Calculated properties

With r2SCAN+U, we obtain for trigonal Na14Mn2O9 (P-3, #147) a root mean square atomic displacement (Na, ∥ c, 298 K) of 0.109 angstrom, a Na RMS displacement ⊥ c at 298 K of 0.109 angstrom, a root mean square atomic displacement (Mn, ∥ c, 298 K) of 0.089 angstrom, a Mn RMS displacement ⊥ c at 298 K of 0.085 angstrom, a root mean square atomic displacement (O, ∥ c, 298 K) of 0.094 angstrom and an O RMS displacement ⊥ c at 298 K of 0.094 angstrom.
Calculations on orthorhombic SbOF3 (P212121, #19) with DFT (r2SCAN) yield a Sb-projected mean phonon frequency of 239 cm-1, an O-projected mean phonon frequency of 476 cm-1 and a F-projected mean phonon frequency of 318 cm-1.
Calculations on free holes in orthorhombic MgCd2O3 (Cmc21, #36) with r2SCAN + spin-orbit coupling (remark: The undoped crystal's own electrons and holes change the coefficient by 10 μV/K or more up to 10¹⁸ per cm³ at 900 K, and the second set's often at heavier doping and lower temperature too. Those values hang on the gap, and on giving electrons and holes the same relaxation time. r2SCAN usually makes a gap too narrow. HSE06 gives these bands a gap of 2.27 eV) yield a Seebeck coefficient at 600 K and a carrier concentration of 1e+18 cm⁻³ of 797 μV/K, a Seebeck coefficient at 600 K and a carrier concentration of 1e+19 cm⁻³ of 599 μV/K, a Seebeck coefficient at 600 K and a carrier concentration of 1e+20 cm⁻³ of 403 μV/K and a Seebeck coefficient at 600 K and a carrier concentration of 1e+21 cm⁻³ of 219 μV/K.
Calculations on Sr2YAlS5 (Cmc21) (at 300 K) with DFT (r2SCAN) yield a lattice thermal conductivity (κ_l) along [100] of 4.2 W/m-K, a LTC along the b-axis of 1.3 W/m-K and a κ_L along c of 1.6 W/m-K.
With r2SCAN+U, we obtain for orthorhombic V3O4F2 (Pmn21, #31) a shortest V–O distance of 1.84 angstrom and a shortest V–F distance of 2.04 angstrom.
With DFT (r2SCAN), we obtain for orthorhombic TaPt2 (Cmcm, #63) (T = 600 K) a cubic-to-harmonic force ratio in percent at classical thermal displacements of 24, a percent of heat-carrying phonon scattering due to four-phonon processes of 18 and a percentage of lattice thermal conductivity from wave-like tunnelling of 16.
Calculations on cubic Ag3NbS4 (P-43m, #215) with r2SCAN+rVV10 yield an averaged Ag self-IFC of 68 N/m, an averaged Nb self-IFC of 360 N/m and an averaged S self-IFC of 146 N/m.
With DFT (r2SCAN), we obtain for černýite (Cu2CdSnS4) (remark: without LO-TO splitting) an ω_max(Γ) of 346 cm-1.
Calculations on electrons in Ba2Mg3F10 (C2/m) with HSE06 + spin-orbit coupling yield a maximum power factor per unit relaxation time (PF/τ) at 300 K of 3.0 ×10¹⁰ W/(m K² s), a maximum power factor per unit relaxation time (PF/τ) at 600 K of 8.1 ×10¹⁰ W/(m K² s) and a maximum power factor per unit relaxation time (PF/τ) at 900 K of 15 ×10¹⁰ W/(m K² s).
Calculations on monoclinic FeRuO4 (P21/c, #14) (T = 600 K) with r2SCAN+U yield a lattice thermal conductivity (κ_l) along [100] of 7.2 W/m-K, a LTC along the b-axis of 7.0 W/m-K and a κ_L along c of 7.8 W/m-K.
With r2SCAN+rVV10, we obtain for orthorhombic VF5 (P212121, #19) an ω_max of 860 cm-1, a zone-center wavenumber ν_LO of the highest longitudinal mode of 860 cm-1, an average phonon frequency of 342 cm-1, a Debye temperature from the mean lattice vibrational frequency of 657 K, a max. phononic bandgap width of 154 cm-1 and a phonon zero-point energy E_ZP of 63.7 meV per atom.
With r2SCAN+rVV10, we obtain for berndtite (SnS2) (P-3m1, #164) a formation energy from the elements of -0.52 eV per atom. When SnS2 (P-3m1) is measured, the formation enthalpy is -153.6 kJ/mol (298 K).
Calculations on rhombohedral InAlO2 (R-3m, #166) with DFT (r2SCAN) yield a pressure derivative of the highest mode frequency of 4.9 cm-1/GPa, a Grüneisen parameter γ_i of the highest-wavenumber mode of 1.20, a minimum Grüneisen coefficient of vibrational modes with wavenumbers of at least 50 cm-1 of -1.0 and an elastic bulk modulus of 168 GPa.
Calculations on rhombohedral Li7UO6 (R3, #146) with r2SCAN+U yield a vibrational contribution to the free energy at 50 K of 72 meV per atom, a vibrational contribution to the free energy at 100 K of 71 meV per atom, a vibrational contribution to the free energy at 200 K of 64 meV per atom, a vibrational contribution to the free energy at 298 K of 51 meV per atom, a vibrational contribution to the free energy at 600 K of -24 meV per atom and a vibrational contribution to the free energy at 1000 K of -178 meV per atom.
With r2SCAN+U, we obtain for tetragonal SrV4O9 (P4/n, #85) (T = 600 K) a median group velocity of heat-carrying phonons along the direction of lowest thermal conductivity of 1.9 km s⁻¹ and a median lifetime of phonons carrying heat along the worst-conducting direction of 4.0 ps.
Calculations on tetragonal Mg30CdZnO32 (P4/mmm, #123) (T = 600 K) with DFT (r2SCAN) yield a lattice thermal conductivity (κ_l) along [100] of 11 W/m-K, a LTC along the b-axis of 11 W/m-K and a κ_L along c of 10 W/m-K.
Calculations on orthorhombic MgSnN2 with DFT (r2SCAN) yield a Mg-projected mean phonon frequency of 325 cm-1, a Sn-projected mean phonon frequency of 188 cm-1 and a N-projected mean phonon frequency of 527 cm-1.
Calculations on FrAs4O6Cl (P6/mmm) (at 300 K) with r2SCAN+rVV10 yield a median phonon group velocity (heat-carrying modes, κ_max direction) of 2.7 km s⁻¹ and a median relaxation time of heat-carrying phonons along the highest-κ direction of 1.7 ps.
With r2SCAN + spin-orbit coupling, we obtain for electrons in Cs2B12H12 (Fm-3) a maximum power factor per unit relaxation time (PF/τ) at 300 K of 3.1 ×10¹⁰ W/(m K² s), a maximum power factor per unit relaxation time (PF/τ) at 600 K of 8.4 ×10¹⁰ W/(m K² s) and a maximum power factor per unit relaxation time (PF/τ) at 900 K of 14 ×10¹⁰ W/(m K² s).
With DFT (r2SCAN), we obtain for ZrNiGe (Pnma) a vibrational contribution to the free energy at 50 K of 34 meV per atom, a vibrational contribution to the free energy at 100 K of 31 meV per atom, a vibrational contribution to the free energy at 200 K of 16 meV per atom, a vibrational contribution to the free energy at 298 K of -11 meV per atom, a vibrational contribution to the free energy at 600 K of -134 meV per atom and a vibrational contribution to the free energy at 1000 K of -358 meV per atom.
Calculations on tetragonal Cu4ZrTe4 (I-42m, #121) with r2SCAN and r2SCAN+rVV10 yield a maximum Pockels coefficient r_max of 3.13 pm/V, a max. electro-optic FOM (n³r) of 104 pm/V and a largest n³r divided by the dielectric constant along the field of 9.50 pm/V.
Calculations on monoclinic Sr2Bi2O2Te3 (C2/m, #12) (T = 300 K) with r2SCAN+rVV10 yield a median group velocity of heat-carrying phonons along the direction of lowest thermal conductivity of 0.92 km s⁻¹ and a median lifetime of phonons carrying heat along the worst-conducting direction of 15 ps.
With r2SCAN+U, we obtain for Zn2CoTeO6 (C2/c) (remark: without LO-TO splitting) an ω_max(Γ) of 726 cm-1.
Calculations on free carriers (electrons) in triclinic Ca2ZrTiSi2O10 (P-1, #2) with HSE06 + spin-orbit coupling (remark: The electrons are so heavy that they may hop rather than move in bands, which the calculation assumes) yield a Seebeck coefficient at 300 K and a carrier concentration of 1e+18 cm⁻³ of -749 μV/K, a Seebeck coefficient at 300 K and a carrier concentration of 1e+19 cm⁻³ of -550 μV/K, a Seebeck coefficient at 300 K and a carrier concentration of 1e+20 cm⁻³ of -352 μV/K and a Seebeck coefficient at 300 K and a carrier concentration of 1e+21 cm⁻³ of -149 μV/K.